Computed values

Calculations on a (10-10) slab of Sc3Ru2Ir (P-3m1) (3.9 Å thick layer) with MS-PBEl (remark: doubtful: it includes the strain energy of another functional's geometry) yield a surface energy γ of 1.98 J/m².